{"formula": "HfZrO4", "sg": "Cmmm", "xc": "PBE", "volume [Å³ per atom]": 12.7}
{"formula": "wurtzite AlP", "sg": "P63mc", "case": "(10-10) surface, 10.0 Å film", "xc": "PET-MAD-S 1.6 (machine-learned potential)", "surface energy [J/m²]": 0.89}
{"formula": "diamond cubic silicon", "sg": "No. 227", "case": "As_Si, 1-in-54 replacement", "xc": "PET-MAD-S 1.6 (machine-learned potential)", "substitution energy [eV]": 0.02}
{"formula": "Ag₂HgSiTe₄(100) surface", "sg": "No. 121", "case": "9.4 Å thin film", "xc": "r²SCAN", "ionization potential [eV]": 5.40}
{"formula": "YNi₂Si₂(100) surface", "sg": "No. 139", "case": "3.9 Å thin film", "xc": "r²SCAN", "remark": "doubtful: it includes the strain energy of another functional's geometry", "surface energy [J/m²]": 1.89}
{"formula": "ditantalum silicide", "sg": "No. 225", "case": "neutral V_Ta, simulation box of 24 atoms", "xc": "r²SCAN", "density of states within about 0.4 eV of the Fermi level [states/eV per atom]": 0.565}
{"formula": "Ge₅Si", "sg": "No. 8", "case": "P_Si, +1.5% biaxial strain in the (11-20) plane (cubic {110}), 1 in 4 substituted", "xc": "PBE", "substitution energy [eV]": 0.16}
{"formula": "HfGeSi₄N₈", "sg": "No. 82", "case": "neutral V_Si, vs. pure elements, 28 atoms/cell", "xc": "PBE", "remark": "doubtful: it includes the strain energy of another functional's geometry", "formation energy [eV]": 9.52}
{"formula": "Ga₄Al₂As₃NP₂", "sg": "No. 5", "xc": "PBE", "mean distance from As to its 4 nearest neighbours [Å]": 2.464, "mean distance from N to its 4 nearest neighbours [Å]": 2.036}
{"formula": "PtPdGeSi", "sg": "P21/m", "case": "(010) surface, 5.4 Å film", "xc": "PBE", "work function [eV]": 4.63}
{"formula": "CoFe(11-20) surface", "sg": "No. 187", "case": "6.2 Å thin film", "xc": "MACE-MPA-0 (machine-learned potential)", "surface energy [J/m²]": 2.33}
{"formula": "Fe2PtNi3", "sg": "P4/mmm", "case": "(110) surface, 7.3 Å film", "xc": "MACE-MPA-0 (machine-learned potential)", "surface energy [J/m²]": 2.25}
{"formula": "CoTe2", "sg": "Pnnm", "case": "(010) surface, 18.6 Å film", "xc": "LDA", "remark": "doubtful: it includes the strain energy of another functional's geometry", "surface energy [J/m²]": 0.59}
{"formula": "Mg2Ag", "sg": "I4/mmm", "case": "(001) surface, 15.1 Å film", "xc": "PBEsol", "mean distance to the nearest neighbour [Å]": 2.819, "distance between the film's outermost nuclei [Å]": 13.53, "shortest distance between two atoms [Å]": 2.798}
{"formula": "Sc₂CuAg", "sg": "No. 225", "xc": "PBE", "density of states within about 0.4 eV of the Fermi level [states/eV per atom]": 0.910, "shear modulus (Hill average) [GPa]": 33.87, "Young's modulus (Hill average) [GPa]": 89.81, "highest zone-centre vibration of the computed cell [cm⁻¹]": 215.0, "Drude plasma energy (mean over directions) [eV]": 4.812, "resistivity times mean free path, ρλ (mean over directions) [10⁻¹⁶ Ω m²]": 10.57}
{"formula": "Nb₂N₃(10-10) surface", "sg": "No. 164", "case": "10.4 Å thin film", "xc": "rev-vdW-DF2", "remark": "doubtful: it includes the strain energy of another functional's geometry", "surface energy [J/m²]": 2.32}
{"formula": "CuZnS₄", "sg": "No. 14", "xc": "PBEsol", "remark": "doubtful: it includes the strain energy of another functional's geometry", "formation energy [eV per atom]": -0.36}
{"formula": "stannite Cu2CdSnSe4", "sg": "I-42m", "case": "neutral Sn vacancy, 32-atom cell", "xc": "PBE", "remark": "doubtful", "net spin moment of the cell [μB]": 0.000}
{"formula": "Sn2TeSSe2", "sg": "P2/m", "case": "sheet, 1 layer", "xc": "PBEsol+D3(BJ)", "remark": "doubtful", "work function [eV]": 5.02}
{"formula": "zinc-blende gallium phosphide(110) surface", "case": "9.6 Å thin film", "xc": "PBEsol", "mean distance to the nearest neighbour [Å]": 2.338, "distance between the film's outermost nuclei [Å]": 8.103, "shortest distance between two atoms [Å]": 2.319}
{"formula": "InGaAl₂P₂N₂", "sg": "No. 6", "xc": "PBEsol", "remark": "doubtful: it includes the strain energy of another functional's geometry", "formation energy [eV per atom]": -0.39}
{"formula": "Ge3SSeTe", "sg": "Cm", "xc": "PBEsol", "remark": "doubtful: it includes the strain energy of another functional's geometry", "formation energy [eV per atom]": -0.17}
{"formula": "Mg₅S₄Te(11-20) surface", "sg": "No. 166", "case": "5.7 Å thin film", "xc": "RPBE", "remark": "doubtful: it includes the strain energy of another functional's geometry", "surface energy [J/m²]": 0.77}
{"formula": "Mg₂TiGeO₆", "sg": "No. 146", "case": "neutral Ti_Mg (site 2 of 2), simulation box of 40 atoms", "xc": "r²SCAN", "net spin moment of the cell [μB]": 2, "largest spin moment on one atom [μB]": 0.667}
{"formula": "BaSbBr(010) surface", "sg": "No. 43", "case": "5.1 Å thin film", "xc": "PBEsol", "mean distance to the nearest neighbour [Å]": 2.907, "distance between the film's outermost nuclei [Å]": 2.645, "shortest distance between two atoms [Å]": 2.739}
{"formula": "MgTaNbO₆(101) surface", "sg": "No. 113", "case": "8.4 Å thin film", "xc": "WC", "remark": "doubtful: it includes the strain energy of another functional's geometry", "surface energy [J/m²]": 1.37}
{"formula": "wurtzite MgSe", "sg": "P63mc", "xc": "LDA", "volume [Å³ per atom]": 25.9}
{"formula": "TaAl₁₂(001) surface", "sg": "No. 204", "case": "11.5 Å thin film", "xc": "PBEsol", "density of states within about 0.2 eV of the Fermi level [states/eV per atom]": 0.427}
{"formula": "zinc-blende gallium arsenide(110) surface", "case": "8.1 Å thin film", "xc": "r²SCAN", "calculated smallest direct gap [eV]": 1.537, "experiment": "bulk GaAs (ZnS type, F-43m): band gap = 1.35 eV (298 K)"}
{"formula": "In₄Ga₂TeSe₅", "case": "2D sheet", "xc": "HSE06", "electron affinity [eV]": 3.95}
{"formula": "Al₂SbP", "sg": "No. 8", "xc": "PBE", "static dielectric constant": 12.4}
{"formula": "SnGe₆Si", "sg": "No. 156", "case": "P_Si, 1-in-4 replacement", "xc": "SevenNet-l3i5 (machine-learned potential)", "substitution energy [eV]": 0.06}